First-principles data

Sc8OsPt2 (space group C2/m)
functional: DFT-r2SCAN
magnetic moment per atom: 0.00 μB/atom

orthorhombic TiV<sub>6</sub>W<sub>5</sub> (space group No. 71)
functional: DFT-r2SCAN
remark: the magnetic order is undecided
magnetic moment per atom: 0.08 μB/atom